{"compound": "MgZn3S3Te", "space_group": "Pm", "system": "Li substituting for Zn (site 3 of 3), 8.33% Li", "method": "HSE06", "remark": "doubtful", "net spin magnetization integrated over the cell [Bohr magnetons]": 0.000, "max. atomic spin moment ms [Bohr magnetons]": 0.000}
{"compound": "rhombohedral Zr3N4", "space_group": "R-3m, no. 166", "system": "neutral Zr vacancy defect (6-fold site), simulation box of 28 atoms", "method": "r2SCAN", "remark": "doubtful: the moment doesn't fit the electron count, so bands are partly filled on this k-mesh", "net spin magnetization integrated over the cell [Bohr magnetons]": 3.08, "max. atomic spin moment ms [Bohr magnetons]": 0.301}
{"compound": "tetragonal Sr4GeS5", "space_group": "I4, no. 79", "system": "In at the Sr position, site fraction 1/16", "method": "HSE06", "net spin magnetization integrated over the cell [Bohr magnetons]": 1, "max. atomic spin moment ms [Bohr magnetons]": 0.346}
{"compound": "tetragonal BaWO4", "system": "Mn at the W position, site fraction 1/4", "method": "r²SCAN+rVV10", "net spin magnetization integrated over the cell [Bohr magnetons]": 1, "max. atomic spin moment ms [Bohr magnetons]": 0.810}
{"compound": "trigonal Hf2ZrSnSe8", "space_group": "P3m1, no. 156", "system": "Bi at the Sn position, site fraction 1/4", "method": "r²SCAN+rVV10", "remark": "doubtful: the moment doesn't fit the electron count, so bands are partly filled on this k-mesh", "net spin magnetization integrated over the cell [Bohr magnetons]": 0.556, "max. atomic spin moment ms [Bohr magnetons]": 0.057}
{"compound": "CsRbMgSn", "space_group": "Amm2", "system": "neutral Mg-on-Sn antisite (site 1 of 2), 32-atom cell", "method": "r²SCAN+D3(BJ)", "net spin magnetization integrated over the cell [Bohr magnetons]": 2, "max. atomic spin moment ms [Bohr magnetons]": 0.155}
{"compound": "Ge-III", "system": "substitutional Re dopant (site 1 of 2), site fraction 1/48", "method": "WC", "net spin magnetization integrated over the cell [Bohr magnetons]": 0.957, "max. atomic spin moment ms [Bohr magnetons]": 0.692}
{"compound": "rhombohedral RbZn4P3", "space_group": "R-3m, no. 166", "system": "C at the P position (4-fold site), site fraction 1/12", "method": "DD-r²SCANH", "remark": "doubtful", "net spin magnetization integrated over the cell [Bohr magnetons]": 0.000, "max. atomic spin moment ms [Bohr magnetons]": 0.000}
{"compound": "wurtz-stannite Cu2FeSiS4", "system": "In at the Si position, site fraction 1/4", "method": "SOGGA11", "net spin magnetization integrated over the cell [Bohr magnetons]": 16.96, "max. atomic spin moment ms [Bohr magnetons]": 3.257}
{"compound": "InGaAlN3", "space_group": "P3m1", "system": "neutral Al vacancy, 24-atom cell", "method": "r2SCAN", "net spin magnetization integrated over the cell [Bohr magnetons]": 3, "max. atomic spin moment ms [Bohr magnetons]": 0.593}
{"compound": "orthorhombic PbSe3", "space_group": "Pnma, no. 62", "system": "Sb at the Se position (2-fold site), site fraction 1/24", "method": "r2SCAN", "net spin magnetization integrated over the cell [Bohr magnetons]": 0.926, "max. atomic spin moment ms [Bohr magnetons]": 0.240}
{"compound": "monoclinic InGa5P2As4", "space_group": "Cm, no. 8", "system": "neutral Ga-on-As antisite defect (site 2 of 4), simulation box of 36 atoms", "method": "PBEsol", "remark": "doubtful", "net spin magnetization integrated over the cell [Bohr magnetons]": 0.248, "max. atomic spin moment ms [Bohr magnetons]": 0.029}